Computed values

According to DFT (PBE), VSnS₄ [Cmmm, #65] has a D(E) averaged from about 0.2 eV below to about 0.2 eV above EF of 0.361 states/eV per atom, a spin polarization near EF of 68.97 % and a maximum spin magnetic moment on a single atom of 1.077 μB.

At the SCAN level, TaW₂ [Fmmm, #69] (under uniaxial strain of +2.4% in the [001] direction) shows a D(E) averaged from about 0.2 eV below to about 0.2 eV above EF of 0.424 states/eV per atom and an average vF of 8.316 10⁵ m/s.

According to DFT (PBEsol), NiAs-type BiNi has a D(E) averaged from about 0.2 eV below to about 0.2 eV above EF of 0.659 states/eV per atom and an average vF of 5.794 10⁵ m/s.

According to PBEsol+D3(BJ), CaSnBi2 [P4/mmm] has a D(E) averaged from about 0.2 eV below to about 0.2 eV above EF of 0.554 states/eV per atom.

According to PBE+D3, Pb₃GeSn₂ [Imm2, #44] has a D(E) averaged from about 0.2 eV below to about 0.2 eV above EF of 0.211 states/eV per atom.

According to PBE+D3(BJ), Pb₃C₂Ge [Imm2, #44] has a D(E) averaged from about 0.2 eV below to about 0.2 eV above EF of 0.163 states/eV per atom.

According to MS2, Pt₂GaSb [Pmn2₁, #31] has a D(E) averaged from about 0.2 eV below to about 0.2 eV above EF of 0.253 states/eV per atom.

According to revPBE, CuO [P4₂/mmc, #131] has a D(E) averaged from about 0.2 eV below to about 0.2 eV above EF of 0.570 states/eV per atom and an average vF of 2.891 10⁵ m/s.

At the DFT (PBEsol) level, Hf₂Pd [I4/mmm, #139] shows a D(E) averaged from about 0.2 eV below to about 0.2 eV above EF of 0.600 states/eV per atom and an average vF of 4.796 10⁵ m/s.

According to revTPSS, Nb₂WCN₂ [P3m1, #156] (uniaxial [0001] strain of +1.6%, laterally clamped) has a D(E) averaged from about 0.2 eV below to about 0.2 eV above EF of 0.148 states/eV per atom.

At the DFT (r2SCAN) level, L12 PtAu₃ [Pm3̄m, #221] (remark: doubtful: the k-mesh, or the interpolation on it, may be too coarse) shows a D(E) averaged from about 0.2 eV below to about 0.2 eV above EF of 0.445 states/eV per atom and an average vF of 7.182 10⁵ m/s.

According to vdW-DF-C09, HfZrTiN₃ [P3m1, #156] (biaxially strained by +1% in the (0001) plane, cell otherwise fixed) has a D(E) averaged from about 0.2 eV below to about 0.2 eV above EF of 0.341 states/eV per atom.

At the PBE+D3(BJ) level, AlVO₂Se₂ [P6̄m2, #187] (under 2 GPa) (remark: doubtful) shows a D(E) averaged from about 0.2 eV below to about 0.2 eV above EF of 0.524 states/eV per atom and a spin polarization near EF of -31.00 %.

At the PW91 level, HfFe₂ [Fd3̄m, #227] shows a D(E) averaged from about 0.2 eV below to about 0.2 eV above EF of 0.817 states/eV per atom, a spin polarization near EF of -3.60 % and a maximum spin magnetic moment on a single atom of 1.739 μB.

According to DFT (PBEsol), Fe₂Pt₃Pd₃ [P4mm, #99] ((001) biaxial strain, ε = -2.25%) has a D(E) averaged from about 0.2 eV below to about 0.2 eV above EF of 0.916 states/eV per atom, a spin polarization near EF of -35.68 % and a maximum spin magnetic moment on a single atom of 3.356 μB.

At the revPBE level, LaYAu₂Bi₄ [P4mm, #99] (under uniaxial strain of +1% in the [100] direction) shows a D(E) averaged from about 0.2 eV below to about 0.2 eV above EF of 0.398 states/eV per atom.

At the DFT (PBE) level, Ag₂KVF₆ [Fm3̄m, #225] shows a D(E) averaged from about 0.2 eV below to about 0.2 eV above EF of 0.798 states/eV per atom, a spin polarization near EF of 91.16 % and a maximum spin magnetic moment on a single atom of 1.582 μB.

At the DFT (PBE) level, CuAuO2 [R-3m] shows a D(E) averaged from about 0.2 eV below to about 0.2 eV above EF of 0.498 states/eV per atom and an average vF of 3.219 10⁵ m/s.

According to PBEsol+D3(BJ), AlPN₂ [P6̄m2, #187] (in the unit cell of AlBN₂) has a D(E) averaged from about 0.2 eV below to about 0.2 eV above EF of 0.319 states/eV per atom and an average vF of 6.961 10⁵ m/s.

At the DFT (PBEsol) level, Pt₄HfSi₃ [Pm, #6] shows a D(E) averaged from about 0.2 eV below to about 0.2 eV above EF of 0.358 states/eV per atom.

According to DFT (PBE), ordered Zr₀.₅Ti₀.₅Ge [R3̄m, #166] (under uniaxial strain of -1.6% in the [0001] direction) has a D(E) averaged from about 0.2 eV below to about 0.2 eV above EF of 0.257 states/eV per atom, an energy difference ΔE with respect to the unstrained lattice of 0.484 meV per atom and a uniaxial stress σ (positive in tension) of -0.456 GPa.

According to DFT (r2SCAN), Ce₃Tl [Pm3̄m, #221] ((001) biaxial strain, ε = +1%) has a D(E) averaged from about 0.2 eV below to about 0.2 eV above EF of 1.655 states/eV per atom, an average vF of 0.986 10⁵ m/s, a spin polarization near EF of 68.93 % and a maximum spin magnetic moment on a single atom of 1.299 μB.

According to DFT (PBEsol), Ba₂RuTaO₆ [P4/mmm, #123] (biaxially strained by +3.6% in the (001) plane, cell otherwise fixed) has a D(E) averaged from about 0.2 eV below to about 0.2 eV above EF of 0.304 states/eV per atom, a spin polarization near EF of -39.56 %, a maximum spin magnetic moment on a single atom of 0.946 μB, an energy difference ΔE with respect to the unstrained lattice of 41.94 meV per atom and a ⟨σ∥⟩ (tension positive) of 13.14 GPa.

At the rev-vdW-DF2 level, Nb₂VRe [P2/m, #10] (under uniaxial strain of +1% in the [010] direction) shows a D(E) averaged from about 0.2 eV below to about 0.2 eV above EF of 0.751 states/eV per atom and an average vF of 5.041 10⁵ m/s.